Computed values

According to PBEsol, K2NiF4-type La₂NiO₄ (ε = +4.5% along [001], all other strain components zero) (remark: not the ground state; doubtful: two programs disagree under PBEsol) has an E_strain of 17.95 meV per atom.
According to PET-OMat-S+D3(BJ) (machine-learned potential), SnMo₃S₇Te in P3m1 (+4.5% shear, axes [11̄00] and [0001]) has an E_strain of 1.523 meV per atom and a τ of 0.549 GPa.